DFT results

HSE06 ΔSCF on r2SCAN+rVV10 geometries predicts that a Hf atom (bonded to 3 N and 5 C, and to O of the surface) of intact adsorbed HfCp(NMe2)3 on amorphous HfO2 surface with OH at an areal density of 6.7 nm⁻² (surface concentration Γ = 0.84 nm⁻²) (remark: its lab check passed, but had no case like this; one small patch, and a learned potential made the glass; at best metastable, as a reacted form is lower; a bond of the surface opens; less sure for a transition metal in a compound) has a Hf 4f7/2 CLS relative to the substrate component of 0.12 eV.